Within r2SCAN, cubic BaCa2 (space group No. 227) is found to have a Ba 5d partial density of states at the Fermi level per eV per Ba atom of 0.98 and a Ca 3d partial density of states at the Fermi level per eV per Ca atom of 0.55.

Ti6VRh5 (space group Cmmm) was studied in r2SCAN, where its Ti 3d partial density of states at the Fermi level per eV per Ti atom equals 0.73, its V 3d partial density of states at the Fermi level per eV per V atom equals 0.51 and its Rh 4d partial density of states at the Fermi level per eV per Rh atom equals 0.52.

rhombohedral Co3Sn2S2 (space group No. 166) was studied in r2SCAN, where its Co 3d partial density of states at the Fermi level per eV per Co atom equals 0.39, its Sn 5s partial density of states at the Fermi level per eV per Sn atom equals 0.068, its Sn 5p partial density of states at the Fermi level per eV per Sn atom equals 0.064 and its S 3p partial density of states at the Fermi level per eV per S atom equals 0.13.

Within r2SCAN, tetragonal LaRuIrSi2 (space group No. 119) is found to have a La 5d partial density of states at the Fermi level per eV per La atom of 0.72, a La 4f partial density of states at the Fermi level per eV per La atom of 0.077, a Ru 4d partial density of states at the Fermi level per eV per Ru atom of 0.44, an Ir 5d partial density of states at the Fermi level per eV per Ir atom of 0.26 and a Si 3p partial density of states at the Fermi level per eV per Si atom of 0.22.

Within r2SCAN, cubic MgPdPtZn (space group No. 216) is found to have a Pd 4d partial density of states at the Fermi level per eV per Pd atom of 0.27, a Pt 5d partial density of states at the Fermi level per eV per Pt atom of 0.24 and a Zn 3d partial density of states at the Fermi level per eV per Zn atom of 0.007.

orthorhombic YCo5P3 (space group No. 62) was studied in r2SCAN, where its Y 4d partial density of states at the Fermi level per eV per Y atom equals 0.27, its Co 3d partial density of states at the Fermi level per eV per Co atom equals 0.51 and its P 3p partial density of states at the Fermi level per eV per P atom equals 0.13.

monoclinic Sr2AgZn2 (space group No. 12) was studied in r2SCAN, where its Sr 4d partial density of states at the Fermi level per eV per Sr atom equals 0.77, its Ag 4d partial density of states at the Fermi level per eV per Ag atom equals 0.030 and its Zn 3d partial density of states at the Fermi level per eV per Zn atom equals 0.005.

orthorhombic La2FeNiSi4 (space group No. 38) was studied in r2SCAN, where its La 5d partial density of states at the Fermi level per eV per La atom equals 0.64, its La 4f partial density of states at the Fermi level per eV per La atom equals 0.078, its Fe 3d partial density of states at the Fermi level per eV per Fe atom equals 1.07, its Ni 3d partial density of states at the Fermi level per eV per Ni atom equals 0.52 and its Si 3p partial density of states at the Fermi level per eV per Si atom equals 0.22.

Within r2SCAN, rhombohedral Sc2Pd6B (space group No. 166) is found to have a Sc 3d partial density of states at the Fermi level per eV per Sc atom of 0.29, a Pd 4d partial density of states at the Fermi level per eV per Pd atom of 0.19 and a B 2p partial density of states at the Fermi level per eV per B atom of 0.50.

monoclinic Sc3RhC4 (space group No. 12) was studied in r2SCAN, where its Sc 3d partial density of states at the Fermi level per eV per Sc atom equals 0.21, its Rh 4d partial density of states at the Fermi level per eV per Rh atom equals 0.24 and its C 2p partial density of states at the Fermi level per eV per C atom equals 0.14.

Within r2SCAN, Mo2Ni3Si (space group P63/mmc) is found to have a Mo 4d partial density of states at the Fermi level per eV per Mo atom of 0.90, a Ni 3d partial density of states at the Fermi level per eV per Ni atom of 0.68 and a Si 3p partial density of states at the Fermi level per eV per Si atom of 0.15.

tetragonal LaNiPdSnSb (space group No. 129) was studied in r2SCAN, where its La 5d partial density of states at the Fermi level per eV per La atom equals 0.50, its La 4f partial density of states at the Fermi level per eV per La atom equals 0.091, its Ni 3d partial density of states at the Fermi level per eV per Ni atom equals 0.53, its Pd 4d partial density of states at the Fermi level per eV per Pd atom equals 0.17, its Sn 5s partial density of states at the Fermi level per eV per Sn atom equals 0.057 and its Sn 5p partial density of states at the Fermi level per eV per Sn atom equals 0.28.